Computed values

Calculations on a (010) slab of HgCu₂GeSeS₃ (Cm, monoclinic) with RPBE yield a H adsorption energy (RPBE) of 0.47 eV.
Calculations on Zn₂RhSc₃ (Cmmm, orthorhombic) with r2SCAN yield a formation enthalpy of -0.62 eV atom⁻¹.
With r2SCAN+rVV10, we obtain for Hf₃LiN₄ (I4/mmm, tetragonal) an atomic volume of 11.1 Å^3/atom.
With r2SCAN, we obtain for AlB₂ (P6/mmm, hexagonal) a Wulff shape elongation of 1, a flatness of the equilibrium crystal shape of 1.56, a fraction of the Wulff shape covered by the predominant {hkl} family of 44 %, an average surface energy of the equilibrium crystal shape of 1.45 J/m2, an E_f of a 5 nm nanoparticle of 0.055 eV atom⁻¹ and a sphericity of the Wulff shape of 0.92.